Formula & Space group & System & Method & Result \\
\hline
SrCaPb & Pnma, No. 62 & - & mTASK & calculated smallest direct gap 1.259 eV \\
rutile vanadium dioxide & P4$_{2}$/mnm, No. 136 & ε_[110] = -0.75%, uniaxial & DFT (LDA) & magnetic moment 0.3 μB/atom \\
RuCoPbO$_{6}$ & P312, No. 149 & - & DFT-PBEsol & formation energy -1.1 eV/atom \\
HfRuGe & Pnma, No. 62 & (100) plane strained biaxially by +0.5% & DFT-r2SCAN & longest distance from Ru to its first shell of neighbours 2.538 Å; strain normal to the (100) plane -0.428 % \\